Within DFT (PBEsol), Ge₂Sn₃SiN₈ (Pm, no. 6) is found to have an energy of mixing from GeSi2N4 and GeSn2N4 in the Pm structure of 40.13 meV/atom.